Q: What does r²SCAN give for a neutral vacancy on the zirconium sublattice in Zr3TeO8 (space group No. 14)?
A: The change of the net moment by a vacancy is 0.00 μB.